DFT results

Calculations on the aqueous cleavage of the Si-N bond of Si(NH2)-NH at a corner of the cage Si4(NH)6, whose other corners bear H (a cluster model of silicon nitride) by HF (3 further explicit waters, etchant at 1 mol/L, direct path with no adduct) with LC-ωPBE-D3(BJ)/SMD//B3LYP-D4 (remark: this method missed its lab check; ωB97M-V's Si-N barriers are far below those from measured etch rates) yield a Gibbs energy barrier at 25 °C (largest rise from the reactants or any minimum reached first) of 3.8 kJ/mol and a log10 of the Eyring rate per bond in s⁻¹ (25 °C, 1 mol/L of etchant) of 12.1.
With G0W0 from r²SCAN + r²SCAN relaxation energies, we obtain for As at an interstitial site in YAG (yttrium aluminium garnet) [Ia3̄d] (remark: a lower state may be missing; the host's gap may be too narrow; not converged with the cell's size; not checked against measurements) a transition level above valence band (+1/-1) of 5.05 eV.
Calculations on a surface Mo atom (bonded to 2 O and 10 Mo, and to N of the adsorbate; 1.0 Å below the adsorbate-free surface's top heavy atom) beside intact adsorbed NO on Mo(110) slab with a p(2×1) array of O adatoms in threefold-coordinated hollows (½ monolayer) (adsorbed at a surface density of 0.89 × 10¹⁴ per cm²) with PBEsol ΔSCF on r²SCAN+rVV10 geometries (remark: a bond of the surface opens) yield a core-level Mo 3d5/2 binding energy (from the Fermi level, calibrated to one measured line) of 228.46 eV and a core-level Mo 3d5/2 binding-energy shift (relative to the substrate's own line) of 0.56 eV.
With ωB97X-D3(BJ), we obtain for gaseous Si(NH2)(NMe2)3 (name: aminotris(dimethylamino)silane) a zero-point energy of 7.537 eV.
With HSE06, we obtain for wurtzite AlN with Sr on 8.33% of the cation sites and Sn on 8.33% of the cation sites (stress-free, one quasi-random Al40Sr4Sn4N48 cell, single domain) (remark: the same calculation in r2SCAN+rVV10 missed its lab check) a piezoelectric constant d33 of 6.0 pm/V, a piezoelectric constant d31 of -2.6 pm/V, a piezoelectric constant d15 of -4.2 pm/V and a piezoelectric constant d33,f of a clamped film (along c) of 4.19 pm/V.
With r²SCAN on r²SCAN+rVV10 geometries, we obtain for a C atom (bonded to H and 2 N) of gaseous N,N'-diisopropylformamidine (HiPr-fmd) (free molecule) a Bader charge of C (ground state) of 1.28 e and a Bader charge of C (with the core hole, counting its charge) of -0.16 e.
Calculations on the carbon monovacancy (V_C) in 4H-carborundum [P6₃mc] (4H polytype, C(h) site, q = +2, no phonon-carrier scattering, directionally averaged) with HSE06 (partly with r²SCAN force constants) + T-matrix and Boltzmann transport (remark: the same calculation in r2SCAN missed its lab check on dopants that give free carriers; the defect's scattering is probably a little low; from a small supercell, whose images affect the defect strongly; a lower structure may have been missed; this charge state may not be the stable one) yield a lattice thermal conductivity at 300 K (1e17 defects/cm³) of 469 W/(m K), a lattice thermal conductivity at 300 K (1e18 defects/cm³) of 449 W/(m K), a lattice thermal conductivity at 300 K (1e19 defects/cm³) of 355 W/(m K) and a lattice thermal conductivity at 300 K (1e20 defects/cm³) of 190 W/(m K).
With r²SCAN, we obtain for Sc on La's site in hexagonal La2O3 [P-3m1] (in its lowest form at each charge) (remark: the supercell may bias an open shell's anisotropy; not checked against measurements) a lowest principal value of the elastic dipole (positive if it expands the crystal) (charge +1, Fermi level at the valence band top) of -6.9 eV, a middle principal value of the elastic dipole (positive if it expands the crystal) (charge +1, Fermi level at the valence band top) of -6.5 eV and a highest principal value of the elastic dipole (positive if it expands the crystal) (charge +1, Fermi level at the valence band top) of -0.5 eV.
With ωB97X-D3(BJ), we obtain for the reactant complex of the gas-phase insertion Ru(CH3)Cp(CO)2 + SiH2 → Ru(SiH2CH3)Cp(CO)2 (2S+1 = 1) a Ru-C distance (bond that the reaction breaks) of 2.14 Å, a Ru-C Mayer bond order (bond that the reaction breaks) of 0.94, a Ru-Si distance (bond that the reaction forms) of 2.77 Å, a Ru-Si Mayer bond order (bond that the reaction forms) of 0.42, a Si-C distance (bond that the reaction forms) of 4.58 Å and a Si-C Mayer bond order (bond that the reaction forms) of 0.00.
Calculations on the reaction RhF6(g) + 3/4 Si2H6(g) → Rh(s) + 3/2 SiF4(g) + 9/4 H2(g) with ωB97M-V with measured sublimation enthalpies (remark: this method missed its lab check) yield a reaction enthalpy at 298 K of -18.75 eV.
Calculations on bulk InP (F-43m) in which 3.7% of the indium sites are occupied by magnesium (impurity density 7.3×10²⁰ cm⁻³) (ordered doping with neutral centers, lattice parameters constrained to undoped r2SCAN+rVV10 values, excluding spin-orbit coupling) with TASK on r²SCAN geometries (remark: the same calculation in HSE06 missed its lab check) yield a calculated change in the band gap (undoped host with as many holes in jellium) of 0.017 eV, a rise of the absorption edge (undoped host with as many holes in jellium) of 0.385 eV, an optical effective mass (undoped host with as many holes in jellium) of 0.503 m_e and a unscreened plasma energy (undoped host with as many holes in jellium) of 1.41 eV.
Calculations on Ge on the Al site in aluminium nitride (AlN) (direction-averaged, defect charge +1, carrier-phonon scattering not included) with r²SCAN + T-matrix and Boltzmann transport (remark: this method missed its lab check on dopants that give free carriers; the defect's scattering is probably a little low) yield a threshold defect concentration (lowering the lattice thermal conductivity at 300 K by 10%) of 8.7e+18 cm⁻³ and a threshold defect concentration (lowering the lattice thermal conductivity at 300 K by 50%) of 1.3e+20 cm⁻³.
Calculations on Ta_Mo + H adatom pair in a suspended 2H-MoTe₂ monolayer with r²SCAN+rVV10 (remark: the same atoms are lower as another defect; not checked against measurements) yield a formation energy when neutral (from bcc Ta, H2 gas and bcc Mo) of 0.32 eV.
With RPBE//rev-vdW-DF2, we obtain for the reaction Ru(acac)2(CO)2* → Ru(CH3C(O)CHC(CH2)O)(acac)(CO)2* + H* on Ru(0001) precovered with 15.7 Si per nm² (1.59 nm² cell, acac: acetylacetonate) (remark: the search may have missed a lower arrangement of the layer; the barrier may be too low, as DFT didn't follow the whole path; it binds differently on the clean surface; the clean surface's cell may differ in width) an energy of the transition state less that on the clean surface, both relative to the gas of 1.10 eV.
Calculations on an In atom (neighbours O at 2.08, 2.12, 2.14, 2.16 and 2.20 Å; nearest metal Zn at 3.10 Å; 2.26 Å from the defect) at an O vacancy (charge +1; the missing O was bonded to 1 In, 1 Ga and 1 Zn; nearest metals Ga at 1.6 Å, Zn at 1.7 Å, In at 2.3 Å, Zn at 3.4 Å and In at 3.5 Å) in amorphous In-Ga-Zn oxide (In:Ga:Zn = 5:1:3) with HSE06 on r²SCAN geometries (remark: not checked against measurements; a learned potential made the glass; it may ionize in a larger cell; this method's Ga and In couplings were 30 to 70% too small in two measured radicals; the isotropic part lacks core polarization; this form is never the stable one in HSE06) yield an isotropic ¹¹⁵In hyperfine coupling of -26.5 MHz, a principal ¹¹⁵In hyperfine value (smallest in size) of -18.8 MHz, a principal ¹¹⁵In hyperfine value (middle in size) of -29.5 MHz and a principal ¹¹⁵In hyperfine value (largest in size) of -31.2 MHz.
With r²SCAN+rVV10, we obtain for pyridine adsorbed on Ir(111), with a quarter layer of O in fcc hollows (2×2) (coverage 0.98 per nm², reacted: split into C5H4N (on Ir and O) and H (on Ir), 1 C-H bond opened) (remark: not checked against measurements; other products may be lower) a reactive adsorption energy from the gas (negative if exothermic) of -2.43 eV.